Computed values

PBEsol predicts that CuCd (Pm-3m, no. 221) (+1.5% (001) biaxial strain) (remark: doubtful) has an energy relative to the unstrained cell of 1.684 meV/atom.